DFT results

N6 Nb2 Ta3 Ti1 [Pm, monoclinic], neutral Nb vacancy (site 1 of 2), 24-atom simulation cell, with respect to the elemental phases by r2SCAN+rVV10 (remark: doubtful: it includes the strain energy of another functional's geometry) → E_form 2.7 eV
Al2 Pd1 [Fm-3m, cubic], (111) surface plane, thickness t = 6.9 Å by PBEsol → work function φ 4.3 eV
TaW [P2/m], (010) surface, 6.8 Å film by rev-vdW-DF2 (remark: doubtful: it includes the strain energy of another functional's geometry) → surface formation energy 3.2 J/m²
In1 P1, neutral P vacancy, periodic cell with 32 atoms by rVV10 (remark: doubtful) → net spin magnetization integrated over the cell 0.327 Bohr magnetons, maximum spin magnetic moment on a single atom 0.021 Bohr magnetons
ordered In0.5Ga0.5N [Pmc2_1, orthorhombic], (010) surface plane, thickness t = 5.8 Å by HSE06@PBE → valence band maximum below the vacuum level 6.0 eV
AlGaPAs [Cm] by LDA (remark: doubtful: it includes the strain energy of another functional's geometry) → formation energy per atom -0.4 eV per atom
W2S3Se [P3m1], Sb substituting for Se (site 1 of 2), 1 in 6 by r2SCAN+D3(BJ) → net spin magnetization integrated over the cell 0.915 Bohr magnetons, maximum spin magnetic moment on a single atom 0.126 Bohr magnetons
Al1 Ga1 In2 N4 [P2_1, monoclinic], Ga-site Zn, sublattice concentration 1/4 by PBEsol → a-axis lattice constant 6.634 Å, b lattice parameter 5.380 Å, lattice parameter c 6.727 Å, mean distance between the dopant and its 4 nearest neighbours 2.044 Å, relative change in mean atomic volume 0.277 %
C5 Nb2 Ta2 Ti1 [Cm, monoclinic], neutral C vacancy (site 1 of 5), 30-atom simulation cell, with respect to the elemental phases by PET-OMat-S (machine-learned potential) → E_form 0.3 eV
SrCuP [P63/mmc] by PBE → DOS within ~0.4 eV of E_F 0.128 states/eV per atom
Pt1 Se1 Te1 [P3m1, trigonal] by SCAN → DOS within ~0.4 eV of E_F 0.276 states/eV per atom
Ga2 In2 S3 Se1 [P3m1, trigonal], neutral S antisite on the Se site, 32-atom supercell at +1.5% (0001) epitaxial strain by vdW-DF-cx → theoretical largest eigenvalue gap in the neighborhood of the Fermi level 0.564 eV, theoretical ε(lowest unoccupied) − ε(highest occupied) 0.564 eV